Computed values

Within PET-OMAD-S (machine-learned potential), SrAl₂As₂ (strontium aluminum arsenide) (P6₃/mmc, hexagonal) is found to have an elastic constant C44 of 40.13 GPa, a Poisson's ratio (Hill average) of 0.216, a longitudinal speed of sound in a polycrystal of 5.242 km/s, a transverse speed of sound in a polycrystal of 3.156 km/s and an elastic Debye temperature of 358.4 K.

Ti₂Pt₂GeSi (R3m, rhombohedral) was studied in DFT (PBEsol), where its formation energy equals -0.94 eV per atom.

Within PET-OMat-S (machine-learned potential), SnGe₇ (tin germanide) (I4̄2m, tetragonal) is found to have a highest zone-centre vibration of the computed cell of 184.0 cm⁻¹.

Ti₃In intermetallic (I4/mmm, tetragonal) (+1% strain applied along the [001] axis) was studied in hybrid DFT (HSE06), where its computed band gap equals 0.00 eV.

Ba₂IrZnN (barium iridium zinc nitride) (P4/mmm, tetragonal) (+2% strain applied along the [110] axis) was studied in DFT (r2SCAN), where its mean transverse strain equals -0.693 %.

Within DFT (PBEsol), CaLaIrCu intermetallic (Amm2, orthorhombic) is found to have a formation energy of -0.36 eV per atom.

Within r²SCAN+D3(BJ)-ATM, In₆N₃PAs₂ (P31m, trigonal) (external pressure of 6 GPa) is found to have a density of states within about 0.4 eV of the Fermi level of 0.120 states/eV per atom.

Ru₂CuPtO₈ (ruthenium copper platinum oxide) (Immm, orthorhombic) (-1% (100) biaxial strain) was studied in DFT (PBEsol), where its volume equals 10.2 Å³ per atom.